Calculated properties

La2CrAl3 (P63/mmc), (10-10) surface, 9.9 Å film / DFT-r2SCAN / magnetic moment: 0.54 μB/atom
Co2Pd(10-10) surface (No. 189), 3.9 Å film / DFT-HSE06 (remark: doubtful: the cells may be in different spin or electronic states, so their differences needn't come from the stated change) / magnetic moment: 1.51 μB/atom
LiLa2ReO6 (P21/c), (010) surface, 5.7 Å film / DFT-r2SCAN / magnetic moment: 0.00 μB/atom
PrCrO4 (I41/amd), (110) surface, 5.1 Å film / DFT-PBEsol / magnetic moment: 0.50 μB/atom
Y3MnAl3Ge2 (No. 189) / WC / magnetic moment: 0.18 μB/atom
hcp Co (No. 194) / r2SCAN-L / magnetic moment: 1.58 μB/atom; vs expt.: saturation moment per atom = 1.74 μB
K2MoCl4Br2 (No. 12) / HISS / magnetic moment: 0.22 μB/atom
MnAl3, (100) film, about 9 Å thick / DFT-r2SCAN / magnetic moment: 0.56 μB/atom
AcCuF6(11-20) surface (No. 166), 3.6 Å film / DFT-PBEsol / magnetic moment: 0.25 μB/atom
BaMnP2Se8(10-10) surface (No. 147), 15.8 Å film / DFT-HSE06 / magnetic moment: 0.25 μB/atom
EuIr2Si2 (No. 139) / PBEsol+SOC / magnetic moment: 1.33 μB/atom
CeTeCl, (001) thin film, about 8 Å thick / DFT-HSE06 / magnetic moment: 0.33 μB/atom
MnV5Co8Ga2 (Amm2) / DFT-PBEsol (remark: doubtful: it relaxed to a cell whose proportions differ from the given one's by over 8%) / magnetic moment: 0.84 μB/atom
Hf2TiCrN4 (I-4m2), (100) surface, 8.8 Å film / DFT-PBEsol / magnetic moment: 0.34 μB/atom
Zr3Mn2Zn(101) surface (No. 123), 9.1 Å film / DFT-PBEsol / magnetic moment: 0.38 μB/atom
MoMn2Ga (No. 123) / DFT-PBEsol / magnetic moment: 0.16 μB/atom
YFeF6 (Fm-3m), (001) surface, 12.3 Å film / DFT-r2SCAN / magnetic moment: 0.62 μB/atom
Nb2Cu3Al (No. 194) / DFT-HSE06 / magnetic moment: 0.32 μB/atom
FePd5Cu6(001) surface (No. 71), 5.7 Å film / DFT-r2SCAN / magnetic moment: 0.34 μB/atom
FePt4Pd, (101) thin film, about 11 Å thick, with Au for the outermost Pt / DFT-r2SCAN / magnetic moment: 0.75 μB/atom
GdRu2B2(001) surface (No. 70), 7.3 Å film / DFT-PBEsol / magnetic moment: 1.41 μB/atom
IrCo2Ga(110) surface (No. 216), 4.1 Å film / DFT-PBEsol / magnetic moment: 0.96 μB/atom
RhNi4Cu4(100) surface (No. 139), 7.6 Å film / DFT-r2SCAN / magnetic moment: 0.42 μB/atom
VMn2Zn(110) surface (No. 123), 6.2 Å film / EV93 (remark: doubtful) / magnetic moment: 1.00 μB/atom